Simulation summary

DFT (r2SCAN) run on Sc4Sb2N in I4/mmm, no. 139 finished: Re(ε) at 633 nm = 3.5, imaginary part of the dielectric constant at a wavelength of 633 nm = 6.5
r²SCAN+rVV10 run on PuBi2Rb3S6 in C2/m, no. 12 finished: formation energy relative to the convex hull = 0.0 meV per atom, cohesive energy = 3.76 eV per atom, density ρ = 5.41 g cm⁻³, ΔHf (incl. SOC) = -1.212 eV per atom
DFT (r2SCAN) run on Ga3RhZr3Ge2 in P-62m, no. 189 finished: (ρλ)_max (worst transport axis) = 28.9 ×10⁻¹⁶ Ω m², degree of spin polarization of the current = -3 %
hybrid DFT (HSE06) run on C10H16Br2N2Ni in P-1 finished: theoretical minimum vertical gap between the valence and conduction bands = 3.84 eV